formula & symmetry & case & functional & remark & result \\
\hline
MgGeN2 & R-3m & -1.6% uniaxial strain along [0001] & PBE & - & energy relative to the unstrained cell 3.337 meV/atom; uniaxial stress, positive in tension -6.658 GPa \\
Si3GeO8 & P2 & - & LAK & - & formation energy -2.53 eV/atom \\
scandium indium aluminum oxide (ScIn$_{2}$AlO$_{6}$) & R3 & - & MS2 & doubtful: it includes the strain energy of another functional's geometry & formation energy -2.57 eV/atom \\
h-boron nitride & - & biaxial ε$_{∥}$ = +0.5%, (0001) plane & TPSS & doubtful & hole mass (harmonic mean over directions) 0.946 m_e \\